First-principles data

Crystal & Space group & Theory & Remark & Result \\
\hline
Fe4Pt5Ga & P4/mmm & DFT (r2SCAN) & - & size of the spin moment per iron atom with spin-orbit interaction included 3.29 Bohr magnetons \\
CuCoTi & Cmcm, no. 63 & DFT (r2SCAN) & - & average Bader volume of Ti 10.0 Å³; average Bader volume of Co 14.9 Å³; average Bader volume of Cu 12.9 Å³ \\
TaCu$_{2}$TlS$_{4}$ & Ama2, no. 40 & DFT (r2SCAN) & - & occupation n_3p per S atom 4.6; occupied S 3p band centre relative to the VBM -3.20 eV \\
orthorhombic Y2MnSbO7 & Imma & r2SCAN+U & elastically unstable & calculated density 5.79 g/cm^3 \\